Calculated properties

With OFR2, we obtain for a tetragonal AuAgIn(110) slab (I4mm) (4.5 Å thick layer) (remark: doubtful: it includes the strain energy of another functional's geometry) an E_surf of 0.70 J m⁻². With r2SCAN, we obtain for a cubic CrRuIrGa(110) slab (F-43m) (4.2 Å thick layer) (remark: not the ground state; doubtful) an E_surf of 2.26 J m⁻². With PBEsol, we obtain for the (100) surface of Cs2AgF4 (I4/mmm) (11.1 Å film) an E_surf of 0.24 J m⁻². With HSE06, we obtain for a tetragonal Pb4CdS5(001) slab (I4/m) (5.9 Å thick layer) an E_surf of 0.10 J m⁻². With r2SCAN, we obtain for a tetragonal LaRu2SiAs(100) slab (I4mm) (12.6 Å thick layer) an E_surf of 1.82 J m⁻². With PET-OMat-S (machine-learned potential), we obtain for a cubic PuBi(110) slab (Fm-3m) (13.4 Å thick layer) (remark: not the ground state) an E_surf of 0.77 J m⁻². With MACE-MPA-0 (machine-learned potential), we obtain for a tetragonal Y4Ga2O(100) slab (I4/mmm) (6.7 Å thick layer) an E_surf of 0.93 J m⁻². Calculations on a cubic VCrRuGa(110) slab (F-43m) (4.2 Å thick layer) with r2SCAN (remark: doubtful: it includes the strain energy of another functional's geometry) yield an E_surf of 2.06 J m⁻². With r2SCAN, we obtain for a tetragonal Zr2Al3(110) slab (P4/m) (14.0 Å thick layer) an E_surf of 2.20 J m⁻². Calculations on the (110) surface of Cd4SnS5 (I4/mmm) (10.9 Å film) with r2SCAN yield an E_surf of 0.29 J m⁻². With r2SCAN, we obtain for an orthorhombic InAlPAs(100) slab (Pmm2) (10.2 Å thick layer) an E_surf of 0.78 J m⁻². With HSE06, we obtain for an orthorhombic Co3Si(100) slab (Pmmn) (5.9 Å thick layer) (remark: doubtful: it includes the strain energy of another functional's geometry) an E_surf of 1.18 J m⁻².